LAK on r²SCAN geometries predicts that an O atom (neighbours Ga at 1.81 Å (which has 3 O), Zn at 1.98 Å (4 O), In at 2.12 Å (5 O); 2.85 Å from the defect) at an O vacancy (charge +1; the missing O was bonded to 1 In, 1 Ga and 2 Zn; nearest metals Ga at 1.9 Å, In at 2.2 Å, Zn at 2.4 Å, Zn at 2.6 Å and Ga at 3.4 Å) in InGaZnO4 (amorphous, quench rate = 270 K/ps) (remark: a learned potential made the glass; this form is never the stable one in HSE06) has a s-like net spin within the atom's PAW radius of 0.005 electrons and a p-orbital spin population in the atom's PAW sphere of 0.058 electrons.